RhPd4Ni4 [I4/mmm], (110) facet, t_film = 5.6 Å / PBEsol+DMFT / largest lasting moment of a d shell in the paramagnet 0.626 μB / largest instantaneous moment of a d shell 1.255 μB / mass enhancement of the quasiparticles 2.365
Al6C3N2 [R-3m], Re(Al) (next to 1 N), on 1 of 24 sublattice sites / MACE-MPA-0 (machine-learned potential) / substitution energy 3.1 eV
Fe5Si [P4/mmm], Ge(Si), on 1 of 4 sublattice sites / PET-OMat-S (machine-learned potential) / substitution energy 0.9 eV
Nb [P63/mmc] / r2SCAN+rVV10 / density of states within about 0.4 eV of the Fermi level 0.788 states/eV per atom
GaAl2P3 [C222_1], (110) facet, t_film = 5.2 Å / PBEsol / surface energy 1.1 J/m²
M-yttrium tantalate, Nb(Y), on 1 of 4 sublattice sites / rMGGAC / net spin moment of the cell 2 μB / largest spin moment on one atom 1.502 μB
antimony selenoiodide [P2_1/c], Te(I), on 1 of 12 sublattice sites / rev-vdW-DF2 (remark: doubtful) / net spin moment of the cell 0.460 μB / largest spin moment on one atom 0.142 μB
BeCdZnTe3 [P3m1], neutral Cd(Zn), 24-atom supercell, elemental reference states / HSE06 / defect formation energy 0.2 eV
Pd3NiSe6 [R3], S(Se) (site 1 of 2), on 1 of 24 sublattice sites / HSE12s (remark: doubtful) / density of states within about 0.4 eV of the Fermi level 0.350 states/eV per atom
CsCuBi2S4 [Cmcm] / AK13 / calculated widest gap near the Fermi level 0.928 eV / calculated gap between filled and empty levels 0.928 eV
Sr3Ti2O6 [I4/mmm] / TM / density of states within about 0.4 eV of the Fermi level 0.353 states/eV per atom
PdCuZnAl [P4mm], neutral V(Cu), 32-atom supercell, elemental reference states / PBEsol / defect formation energy 0.6 eV
Pb4SnSSe4 [C2/m], (010) facet, t_film = 4.3 Å / r2SCAN / surface energy 0.2 J/m²
LaIn3Bi2 [C2/c], (001) facet, t_film = 4.6 Å / PBEsol (remark: doubtful) / density of states within about 0.2 eV of the Fermi level 0.455 states/eV per atom
tetragonal TlS [I4/mcm], Zn substituting for Tl (4-fold site), 1 in 16 / PET-OMat-S (machine-learned potential) / substitution energy -0.6 eV
LaRu2Si2N [I4/mmm], (100) facet, t_film = 4.1 Å / SCAN+rVV10 (remark: doubtful) / density of states within about 0.2 eV of the Fermi level 0.399 states/eV per atom
C14 TiCr2 [P6_3/mmc] / r2SCAN / lattice constant a 4.855 Å / lattice constant c 7.785 Å / density 6.347 g/cm³ / mean distance to the nearest neighbour 2.519 Å / shortest distance between two atoms 2.380 Å [expt.: a = 4.9, c = 7.927 Å (hexagonal, high-temperature form)]
iridium diphosphide [P2_1/c] / SevenNet-l3i5 (machine-learned potential) / energy of formation -0.7 eV per atom
HfNi2B2 [I4/mmm], (100) facet, t_film = 8.5 Å / PBEsol / density of states within about 0.2 eV of the Fermi level 0.806 states/eV per atom
VW [P4/nmm], (100) facet, t_film = 9.2 Å / PBEsol / work function 4.2 eV
ScAuAg, thin (110)-oriented layer, ~7 Å thick, outermost Ag replaced by Cu / HSE06 / density of states within about 0.2 eV of the Fermi level 0.514 states/eV per atom
HfTaFe4 [F-43m], Zn(Fe), on 1 of 16 sublattice sites / HSE06 (remark: doubtful) / net spin moment of the cell 32.15 μB
Na2MgCoF6 [R3] / CAM-B3LYP / volume 12 Å³ per atom
Ca3YZr2N6, thin (010)-oriented layer, approximately 10 Å in thickness, {11-20}-oriented in the parent hexagonal frame, magnesium in place of the outermost calcium / PBEsol / density of states within about 0.2 eV of the Fermi level 0.684 states/eV per atom
HfTeHI [R3m], sheet, 1 layer / LDA (VWN) / calculated smallest direct gap 1.924 eV
CsSrBiBr6 [P312], (11-20) facet, t_film = 11.5 Å / HSE06 / electron affinity 3.5 eV
Nb2W2Mo3 [C2/m], (100) facet, t_film = 9.9 Å / PBEsol / calculated band gap 0.0 eV
Cs2TlCl5 [I4mm] / LDA / hole mass (harmonic mean over directions) 2.410 m_e
ZrPt2S3Se3 [P3m1] / rVV10 / density of states within about 0.4 eV of the Fermi level 0.131 states/eV per atom
Ba2LaNbO6 [P2_1/c], neutral V(Ba), 40-atom supercell, elemental reference states / r2SCAN / defect formation energy 8.5 eV
CSn2Pb [Pmn2_1] / r2SCAN (remark: doubtful: the cell and its end members may not have kept one structure) / energy of mixing from CPb3 and CSn3 in the Pmmn structure -15.49 meV/atom
Ca6VS4O4 [I4/mmm] / SCAN+rVV10 / calculated band gap 0.0 eV